Within ωB97M-V with measured sublimation enthalpies, IrF6(g) + 3/4 Si2H6(g) = Ir(s) + 3/2 SiF4(g) + 9/4 H2(g) (remark: this method missed its lab check) is found to have a reaction enthalpy at 298 K of -15.69 eV.

the reaction Rh(cod)Cp(g) + 13 (CH3)2NNH2(g) → Rh(s) + 13 CH3NCH2(g) + 13 HCN(g) + 43/2 H2(g) (cod: 1,5-cyclooctadiene) was studied in ωB97M-V with measured sublimation enthalpies (remark: this method missed its lab check), where its reaction enthalpy at 298 K equals 17.52 eV.